When tetragonal Cu1 Mn1 Se4 Sn1 Zn1 (I-4, tetragonal) is calculated with HSE, the calculated band gap is 0.44 eV.

We ran r²SCAN on triclinic copper(II) hexafluorotitanate (P-1, triclinic) and found that its calculated band gap is 1.13 eV.

We ran HSE on monoclinic C5H6OS2 (P21/c, monoclinic) and found that its calculated band gap is 4.19 eV.

When SrMg2MnN4 (Pmn21) is calculated with HSE, the calculated band gap is 1.28 eV.

When tetragonal Ag1 Se2 Tb1 (I41md, tetragonal) is calculated with HSE (remark: 4f levels left out), the calculated band gap is 1.43 eV.

When Tl2NiPd3Se6 (P-3m1) is calculated with r²SCAN, the calculated band gap is 0.29 eV.

We ran HSE on monoclinic CH3O3 (P21/c, monoclinic) and found that its calculated band gap is 5.16 eV.

We ran HSE on cubic Cl6 Fr2 Mo1 Na1 (Fm-3m, cubic) and found that its calculated band gap is 3.60 eV.

We ran HSE on monoclinic H1 N2 Na1 O6 (C2/c, monoclinic) and found that its calculated band gap is 5.47 eV.

When triclinic silver orthogermanate (P-1, triclinic) is calculated with r²SCAN, the calculated band gap is 0.16 eV.

When monoclinic VCl2·2H2O (C2/m, monoclinic) is calculated with HSE, the calculated band gap is 4.18 eV.

When Cu1 Ga5 S8 (amorphous) is measured, the band gap is 2.0 eV (film, spray-pyrolysed). When tetragonal Cu1 Ga5 S8 (P-42m, tetragonal) is calculated with HSE, the calculated band gap is 2.22 eV.

We ran HSE on cubic Cl6 Rb2 Si1 (Fm-3m, cubic) and found that its calculated band gap is 4.43 eV.

We ran HSE on GdYP2 (R-3m) and found that its calculated band gap is 0.00 eV.

We ran HSE on Ce4SbTe3 (I4/mmm) and found that its calculated band gap is 0.00 eV.

When monoclinic Cl5 Na1 Tc1 (C2/c, monoclinic) is calculated with HSE, the calculated band gap is 2.23 eV.